DFT results

formula	symmetry	observed	functional	remark	result
hexagonal magnesium telluride	P63/mmc	MgTe (hexagonal, P63mc): density = 3.86 g/cm³	LDA	-	volumetric mass density 4.135 g/cm³; ⟨d_NN⟩ 2.781 Å; a 4.817 Å; lattice constant c 6.072 Å; mean Mg-site bond distance (CN = 3) 2.781 Å
monoclinic Bi2Sb4Se2Te7	Cm	-	LDA	doubtful: it includes the strain energy of another functional's geometry	E_form -0.16 eV per atom